Simulation summary

Within optB88-vdW on rev-vdW-DF2 geometries, an ordered monolayer of the carboxylic acid C11H5F17O2 (R-COOH → RCOO* + ½ H2, R = 1H,1H,2H,2H-perfluorodecyl) on (100) face of bare copper (remark: this kind of calculation missed its lab check) is found to have an energetically most favorable coverage on a per-molecule basis (out of 2.25, 2.63 and 3.16) of 2.63 molecules/nm².